LAK on r²SCAN geometries predicts that an O atom (bonded to 2 In and 2 Zn at 1.91 to 2.26 Å) in amorphous indium zinc oxide with an atomic In:Zn ratio of 2:1 (quenched sample no. 3, free of defects) (remark: such values missed their lab check; a learned potential made the glass) has a ¹⁷O quadrupolar coupling constant C_Q of 1.94 MHz.